Computed values

Within r²SCAN, PrNiTeO6 (space group Pna21, orthorhombic) is found to have a crystal density of 6.51 g/cm^3 and a formation energy with respect to competing phases of 81 meV/atom.

CsIrS2 (space group P63/mmc, hexagonal) was studied in r²SCAN, where its cell volume per atom equals 22.5 Å^3/atom.

Within r²SCAN, AcRhTe (space group P213, cubic) is found to have a formation enthalpy of -1.01 eV atom⁻¹.

Within GGA-PBE, RbSm2CuSe4 (space group Cmcm, orthorhombic) (remark: 4f levels left out) is found to have a calculated E_g^dir of 1.01 eV.